Formula; Case; Theory; Remark; Result
M-phase (P21/c) HfO2 (010) film with 6 layers of metal ions and vacuum on both sides; bare; r2SCAN+rVV10; "not checked against measurements; the k-mesh can miss a band edge"; "ionization energy averaged over both surfaces 8.35 eV; mean of the top- and bottom-surface EAs 3.96 eV; calculated energy band gap (counting any surface states) 4.4 eV"
M-phase (P21/c) ZrO2 (001) film with 6 layers of metal ions and vacuum on both sides; with 1 HF taken up on each face per 27 Å² cell; r2SCAN+rVV10; "the same calculation in HSE06 missed its lab check; sensitive to the arrangement of H; the k-mesh can miss a band edge"; mean bulk-based ionization potential (IP) of the top and bottom surfaces 7.80 eV
freestanding Hf0.5Zr0.5O2 membrane with (001) faces and 4 cation layers, derived from the tetragonal P42/nmc polymorph; indexed on a 3.6 × 3.6 × 5.2 Å cell, Hf and Zr in alternate planes, bare; HSE06 on r2SCAN+rVV10 geometries; "not checked against measurements; it may have no barrier to the lower form; only metastable; the k-mesh can miss a band edge"; "ionization energy averaged over both surfaces 8.34 eV; mean of the top- and bottom-surface EAs 3.12 eV; calculated energy band gap (counting any surface states) 5.2 eV"